Computed values

Within GGA-PBEsol, the (010) surface of AgInSTe [Cc] (4.3 Å film) is found to have a surface energy of 0.30 J m⁻².
ordered CsPbI1.75Cl1.25 [Pm, monoclinic] was studied in GGA-PBEsol, where its effective mass of electrons equals 0.77 m_0.
Se at the Ga position in ZnGaInO4 [R3m, rhombohedral] (1 in every 4 substituted) was studied in PET-OMat-S (machine-learned potential), where its substitution energy equals 5.24 eV.
Within r2SCAN+SOC, a neutral vacant La site (site 3 of 3) in Au4La3Sr [P4/mmm, tetragonal] (supercell size: 32 atoms, reference: pure elements) is found to have a defect formation energy of 1.86 eV.
The (100) surface plane of IrBaGe [P4/nmm, tetragonal] (8.4-Å-thick slab) was studied in GGA-PBEsol, where its WF equals 2.79 eV.
The (110) surface plane of ZnPt3V2 [P4/mmm, tetragonal] (3.8-Å-thick slab) was studied in BLYP, where its theoretical bandgap energy equals 0.00 eV.
BiSnAg [R-3m, rhombohedral] was studied in MACE-MPA-0 (machine-learned potential), where its bulk modulus B0 equals 28 GPa.
Within PET-MAD-S 1.6 (machine-learned potential), ZrMgK2S4 [P2/m, monoclinic] is found to have a V/N of 23.0 Å^3/atom.
Within r²SCAN, the (100) surface plane of GaZn2Co2 [P4/mbm, tetragonal] (5.9-Å-thick slab) is found to have a theoretical bandgap energy of 0.00 eV.
Within vdW-DF-C09, Cd at the Ga position in Ga2Au [I4/mmm, tetragonal] (-1% biaxial strain in the (001) plane, 1/16 doping) (remark: doubtful: it includes the strain energy of another functional's geometry) is found to have a substitution energy of 0.31 eV.
Within HISS, the (110) surface of Rb2RhCo2S4 [Fmmm] (9.8 Å film) is found to have an electron affinity (EA) of 2.77 eV.
MoCoAs2 [P63/mmc, hexagonal] was studied in MACE-MPA-0 (machine-learned potential), where its V/N equals 15.1 Å^3/atom.